Computed values

formula	symmetry	functional	remark	energy of mixing from CdHg4Se2Te3 and CdHg4S2Te3 in the R3m structure [meV/atom]
monoclinic ordered Cd$_{0.2}$Hg$_{0.8}$Se$_{0.1}$S$_{0.3}$Te$_{0.6}$	Pm	hybrid DFT (HSE06)	doubtful: it includes the strain energy of another functional's geometry	0.120